HgAl<sub>2</sub>Te<sub>4</sub> (space group Pc, #7)
functional: r²SCAN+rVV10
density: 5.63 g/cm³
energy above competing phases: 5 meV/atom
cohesive energy: 3.04 eV/atom
experiment: HgAl2Te4 (defect chalcopyrite, I-4): density = 5.81 g/cm³ (structure assignment marked uncertain)

HgBe<sub>3</sub>Te<sub>4</sub> (space group I-42m, #121)
functional: r²SCAN+rVV10
density: 6.09 g/cm³
energy above competing phases: 30 meV/atom
cohesive energy: 3.14 eV/atom

Cd6TeO6F6 (space group R-3)
functional: DFT (r2SCAN)
density: 6.67 g/cm³
cohesive energy: 3.49 eV/atom

MgZnTe<sub>2</sub> (space group R3m, #160)
functional: r²SCAN+rVV10
density: 4.67 g/cm³
energy above competing phases: 19 meV/atom
cohesive energy: 2.89 eV/atom

Cs2Rb3KTa2O8 (space group R3)
functional: DFT (r2SCAN)
density: 4.60 g/cm³
energy above competing phases: 30 meV/atom
cohesive energy: 5.09 eV/atom

InF2 (space group Fm-3m)
functional: r²SCAN+rVV10
density: 5.89 g/cm³
energy above competing phases: 268 meV/atom
cohesive energy: 3.73 eV/atom
states at Fermi level: 0.40 per eV per atom
experiment: InF2 (phase not stated): density = 6.1 g/cm³

Pt2VO6 (space group I4/m)
functional: r²SCAN+U
density: 7.60 g/cm³
energy above competing phases: 64 meV/atom

TiSn<sub>3</sub>O<sub>6</sub> (space group R3, #146)
functional: DFT (r2SCAN)
density: 4.91 g/cm³
energy above competing phases: 69 meV/atom
cohesive energy: 5.20 eV/atom

CsMgH<sub>3</sub> (space group Pnma, #62)
functional: DFT (r2SCAN)
density: 2.32 g/cm³
energy above competing phases: 67 meV/atom
cohesive energy: 2.15 eV/atom

orthorhombic Be₂AgCu₃ (space group No. 44)
functional: DFT (r2SCAN)
density: 7.74 g/cm³
energy above competing phases: 106 meV/atom
cohesive energy: 3.66 eV/atom
states at Fermi level: 0.29 per eV per atom

scandium oxide bromide (ScOBr) (space group Pmmn, #59)
functional: r²SCAN+rVV10
density: 3.87 g/cm³
energy above competing phases: -35 meV/atom
cohesive energy: 5.93 eV/atom

ThMgSbN (space group P4/nmm, #129)
functional: DFT (r2SCAN)
density: 7.25 g/cm³
energy above competing phases: -50 meV/atom
cohesive energy: 5.06 eV/atom

Ir<sub>3</sub>Ga<sub>4</sub>Al (space group P-4n2, #118)
functional: DFT (r2SCAN)
density: 12.21 g/cm³
energy above competing phases: 42 meV/atom
cohesive energy: 5.13 eV/atom
states at Fermi level: 0.07 per eV per atom

BaZnGa (space group P-6m2)
functional: DFT (r2SCAN)
density: 5.26 g/cm³
energy above competing phases: 46 meV/atom
cohesive energy: 2.49 eV/atom
states at Fermi level: 0.71 per eV per atom

RhIr<sub>2</sub> (space group Pnma, #62)
functional: hybrid DFT (HSE06)
density: 19.50 g/cm³
energy above competing phases: 113 meV/atom

Li<sub>2</sub>MnF<sub>4</sub> (space group Pmmn, #59)
functional: r²SCAN+U
density: 2.80 g/cm³
energy above competing phases: 103 meV/atom

norbergite-type Al<sub>3</sub>BO<sub>6</sub>
functional: DFT (r2SCAN)
density: 3.77 g/cm³
energy above competing phases: 15 meV/atom
cohesive energy: 6.53 eV/atom

Li<sub>2</sub>Cu<sub>3</sub>Ag (space group R-3m, #166)
functional: DFT (r2SCAN)
density: 5.89 g/cm³
energy above competing phases: 57 meV/atom
cohesive energy: 2.97 eV/atom
states at Fermi level: 0.32 per eV per atom

WNiB2 (space group Pmma)
functional: DFT (r2SCAN)
density: 11.83 g/cm³
energy above competing phases: 138 meV/atom
cohesive energy: 6.48 eV/atom
states at Fermi level: 0.31 per eV per atom

germanium monoarsenide (GeAs) (space group R3m, #160)
functional: DFT (r2SCAN)
density: 4.84 g/cm³
energy above competing phases: 17 meV/atom
cohesive energy: 3.42 eV/atom
experiment: GeAs (tetragonal high-pressure phase (distorted NaCl), quenched, I4mm): density = 6.1 g/cm³ (X-ray density)

AgHgAsF<sub>6</sub> (space group P3, #143), NSP calculation
functional: r²SCAN+rVV10
density: 6.19 g/cm³
cohesive energy: 3.21 eV/atom

thallium antimony ditelluride (TlSbTe<sub>2</sub>) (space group R-3m, #166)
functional: DFT (r2SCAN)
density: 7.05 g/cm³
energy above competing phases: -24 meV/atom
cohesive energy: 2.54 eV/atom
experiment: density = 7.34 g/cm³ (X-ray density)

Mg<sub>3</sub>Zr<sub>12</sub>N<sub>16</sub> (space group R-3m, #166)
functional: DFT (r2SCAN)
density: 5.98 g/cm³
energy above competing phases: 230 meV/atom
cohesive energy: 6.42 eV/atom
states at Fermi level: 0.26 per eV per atom

Mg3CuGa4 (space group P4/mmm)
functional: DFT (r2SCAN)
density: 5.07 g/cm³
cohesive energy: 2.64 eV/atom
states at Fermi level: 0.308 per eV per atom

NbRuB (space group Pmma, #51)
functional: DFT (r2SCAN)
density: 9.33 g/cm³
energy above competing phases: 9 meV/atom
cohesive energy: 6.93 eV/atom
states at Fermi level: 0.52 per eV per atom

cyanospinel dipotassium tetracyanozincate
functional: DFT (r2SCAN)
density: 1.68 g/cm³
energy above competing phases: 124 meV/atom
cohesive energy: 5.00 eV/atom
experiment: density = 1.673 g/cm³ (pycnometry)

Tl<sub>2</sub>In<sub>4</sub>GeSe<sub>8</sub> (space group P2<sub>1</sub>, #4)
functional: DFT (r2SCAN)
density: 5.81 g/cm³
energy above competing phases: 64 meV/atom
cohesive energy: 3.09 eV/atom

Ir<sub>2</sub>Si<sub>3</sub>Te<sub>3</sub> (space group R-3, #148)
functional: DFT (r2SCAN)
density: 8.15 g/cm³
energy above competing phases: 5 meV/atom
cohesive energy: 4.82 eV/atom

MoOs<sub>3</sub>B<sub>4</sub> (space group P-6m2, #187)
functional: DFT (r2SCAN)
density: 14.18 g/cm³
energy above competing phases: 124 meV/atom
cohesive energy: 7.05 eV/atom
states at Fermi level: 0.38 per eV per atom

In<sub>2</sub>Sn<sub>2</sub>Te<sub>3</sub> (space group R-3m, #166)
functional: vdW-DF-cx
density: 6.55 g/cm³
states at Fermi level: 0.298 per eV per atom

Tl<sub>2</sub>PdSe<sub>2</sub> (space group Cmc2<sub>1</sub>, #36)
functional: vdW-DF3-opt2
density: 8.38 g/cm³
energy above competing phases: 25 meV/atom

Zr(CN2)2 (space group Pbcn)
functional: r²SCAN+rVV10
density: 2.74 g/cm³
energy above competing phases: 76 meV/atom
cohesive energy: 6.40 eV/atom